TaPdAu (space group Imm2) by r²SCAN -> mean Bader charge (Ta) 1.37 e, mean Bader charge (Pd) -0.56 e, mean Bader charge (Au) -0.81 e